Simulation summary

With DFT (PBEsol), we obtain for ordered Hf1.5Zr0.5CN (R3m, rhombohedral) a DOS within ~0.4 eV of E_F of 0.230 states/eV per atom.

Calculations on β-Ti3Au (Pm-3n, cubic) with GAM yield a DOS within ~0.4 eV of E_F of 1.199 states/eV per atom.

With hybrid DFT (HSE06), we obtain for Ga3Al2N2SbP2 (Cm, monoclinic) a DOS within ~0.4 eV of E_F of 0.071 states/eV per atom.

With hybrid DFT (HSE06), we obtain for a neutral Cu vacancy defect (Vac(Cu)) (13-fold site) in ordered Hf0.5Ti1.5Cu (P4mm, tetragonal) (supercell of 24 atoms) a DOS within ~0.4 eV of E_F of 0.482 states/eV per atom.

With DFT (PBEsol), we obtain for a neutral Sn-on-Pd antisite (Sn(Pd)) in PdCuSn4 (Fmmm, orthorhombic) (supercell of 24 atoms) (remark: doubtful) a DOS within ~0.4 eV of E_F of 0.412 states/eV per atom.

Calculations on Ta3Ti3In2 (I4mm) with hybrid DFT (HSE06) yield a DOS within ~0.4 eV of E_F of 0.648 states/eV per atom and a ΔH_mix relative to Ti3In (P4/mmm) and Ta3In (P4/mmm) of 93.48 meV atom⁻¹.

Calculations on Ru2NiAl2 (I4mm, tetragonal) with DFT (LDA) yield a DOS within ~0.4 eV of E_F of 1.078 states/eV per atom.

Calculations on Ca substituting for Ba in Ba2Au3SnSb4 (C222) (1 in 6) with DFT (r2SCAN) yield a DOS within ~0.4 eV of E_F of 0.305 states/eV per atom.

Calculations on a neutral Si vacancy defect (Vac(Si)) in TiRh2Si (I4/mmm, tetragonal) (supercell of 32 atoms) with DFT (PBEsol) yield a DOS within ~0.4 eV of E_F of 0.407 states/eV per atom.

Calculations on a neutral Ti-on-Nb antisite (Ti(Nb)) in TiNb2Ru4Al (R-3m, rhombohedral) (supercell of 32 atoms) with MS0 yield a DOS within ~0.4 eV of E_F of 0.411 states/eV per atom.

With DFT (PBEsol), we obtain for Mo replacing Nb (Mo(Nb)) in NbRhCu4 (F-43m, cubic) (sublattice concentration 1/4) a DOS within ~0.4 eV of E_F of 0.482 states/eV per atom.

Calculations on Pt4CoNiCu8 (P2/m, monoclinic) with DFT (PBEsol) yield a DOS within ~0.4 eV of E_F of 0.621 states/eV per atom, a spin polarization near E_F of -35.16 %, a maximum atom-resolved spin moment of 1.656 Bohr magnetons and a ΔH_mix relative to Pt2NiCu4 (R-3m) and Pt2CoCu4 (R-3m) of 4.122 meV atom⁻¹.

With DFT (LDA), we obtain for CaNi3CuAg (Amm2, orthorhombic) a DOS within ~0.4 eV of E_F of 1.091 states/eV per atom.

With DFT (r2SCAN), we obtain for Ag replacing Mg (Ag(Mg)) (next to 3 In, 3 Ir, 4 Mg and 1 Ni) in Mg4IrNiIn2 (P-6m2, hexagonal) (sublattice concentration 1/16) a DOS within ~0.4 eV of E_F of 0.444 states/eV per atom.

Calculations on a neutral Rb vacancy (4-fold site) in Rb3PtO4 (I4/mmm) (32-atom cell) with r2SCAN+D3(BJ) yield a DOS within ~0.4 eV of E_F of 0.975 states/eV per atom.

Calculations on YPt2B2C (I4/mmm, tetragonal) with r2SCAN+SOC yield a DOS within ~0.4 eV of E_F of 0.297 states/eV per atom.

Calculations on Au replacing Pt (Au(Pt)) in Pt2Ag (I4/mmm, tetragonal) (sublattice concentration 1/18) with DFT (PBEsol) yield a DOS within ~0.4 eV of E_F of 0.989 states/eV per atom.

With r2SCAN+SOC, we obtain for Li replacing Mg (Li(Mg)) in SrMg2Rh (Cmcm, orthorhombic) (sublattice concentration 1/16) a DOS within ~0.4 eV of E_F of 0.478 states/eV per atom.

Calculations on FeCo2PtNi4 (Pmmm, orthorhombic) with optB86b-vdW yield a DOS within ~0.4 eV of E_F of 1.155 states/eV per atom, a spin polarization near E_F of -56.06 % and a maximum atom-resolved spin moment of 2.701 Bohr magnetons.

Calculations on Nb4N5 (I4/m) with hybrid DFT (HSE06) yield a DOS within ~0.4 eV of E_F of 0.163 states/eV per atom.

Calculations on Li2Ga22Ge3 (P1, triclinic) (middle impurity pair) with DFT (PBEsol) (remark: doubtful) yield a DOS within ~0.4 eV of E_F of 0.326 states/eV per atom.

Calculations on vanadium replacing Zr (site 1 of 2) in ordered ZrIn0.5Al0.5 (I-4m2, tetragonal) (sublattice concentration 1/18) with DFT (PBEsol) yield a DOS within ~0.4 eV of E_F of 0.645 states/eV per atom.

Calculations on La2RhCo3As4 (P-4m2) with DFT (r2SCAN) yield a DOS within ~0.4 eV of E_F of 0.562 states/eV per atom, a spin polarization near E_F of -0.72 %, a G_H of 66.62 GPa, a Young's modulus (Voigt–Reuss–Hill average) of 170.9 GPa, an elastic stiffness c11 of 219.5 GPa and an elastic stiffness c12 of 69.47 GPa.

With hybrid DFT (HSE06), we obtain for Co5Se8 (F-43m, cubic) a DOS within ~0.4 eV of E_F of 0.349 states/eV per atom.

With r2SCAN+D3(BJ)-ATM, we obtain for a neutral Zn interstitial in Zr4ZnO2 (P21/m) (28-atom cell) a DOS within ~0.4 eV of E_F of 0.490 states/eV per atom.

Calculations on Ca3TlN (Pm-3m, cubic) with r2SCAN+D3(BJ) yield a DOS within ~0.4 eV of E_F of 0.637 states/eV per atom.

Calculations on Ti replacing Y (Ti(Y)) in YSc4Hf (Amm2, orthorhombic) (sublattice concentration 1/6) with DFT (r2SCAN) yield a DOS within ~0.4 eV of E_F of 1.440 states/eV per atom.

With DFT (LDA), we obtain for Br replacing Se (Br(Se)) in NbW3S7Se (P3m1, trigonal) (sublattice concentration 1/4) a DOS within ~0.4 eV of E_F of 0.167 states/eV per atom.

With AM05, we obtain for Si replacing C (Si(C)) in Ta3CN2 (P-6m2, hexagonal) (25% Si substitution) a DOS within ~0.4 eV of E_F of 0.329 states/eV per atom.

Calculations on Sc5HfCu4 (P4/mmm, tetragonal) with rev-vdW-DF2 yield a DOS within ~0.4 eV of E_F of 0.967 states/eV per atom.

With MS-B86bl, we obtain for MgFeIr2 (P4/mmm, tetragonal) a DOS within ~0.4 eV of E_F of 0.765 states/eV per atom and a maximum atom-resolved spin moment of 2.440 Bohr magnetons.

With hybrid DFT (HSE06), we obtain for ScTiCu4Al2 (Fddd, orthorhombic) a DOS within ~0.4 eV of E_F of 0.244 states/eV per atom.